Compound, Case, Method, Remark, Result
amorphous InGaZnO4 with a low mass density of 5.53 g cm⁻³, "O atom (bonded to 1 In and 3 Zn; 2.82 Å from the defect) at an O vacancy holding one H (charge -1; as H on metal; the missing O was bonded to 1 In, 1 Ga and 2 Zn; nearest metals Zn at 1.9 Å, Ga at 1.9 Å, In at 2.3 Å, Zn at 2.4 Å and Ga at 3.5 Å)", HSE06 on r2SCAN geometries, "such values missed their lab check; a learned potential made the glass; it may ionize in a larger cell; metals trap two of the electrons, and in HSE06 such forms are almost never as stable as charge +1", nuclear quadrupole coupling constant C_Q of ¹⁷O 2.69 MHz
amorphous In-Ga-Zn-O (In:Ga:Zn = 4:1:1), "O atom (bonded to 3 In; 2.56 Å from the defect) at interstitial H (charge +1; as a hydroxyl; nearest metals In at 2.7 Å, In at 2.7 Å, In at 2.8 Å, In at 3.0 Å and In at 3.1 Å)", r2SCAN, such values missed their lab check; a learned potential made the glass; the structure isn't a minimum in HSE06; includes a lasting rearrangement of the glass, nuclear quadrupole coupling constant C_Q of ¹⁷O 4.89 MHz; quadrupolar asymmetry parameter η_Q 0.51